Simulation summary

h-BN, H interstitial adjacent to a B monovacancy, at the measured lattice, charge -1, spin 1/2, about C2v symmetry, nucleus: B with 3 N at 1.39 to 1.47 Å, 1.39 Å from the atom with the most spin, mean of 2 alike | HSE06 | CQ(¹¹B) 3.60 MHz | ηQ 0.33 | spin-up minus spin-down electron count in the atom's Voronoi cell -0.005 electrons | Ns↑ − Ns↓ in the atom's PAW sphere -0.002 electrons | site-projected net spin of p character (PAW sphere) -0.008 electrons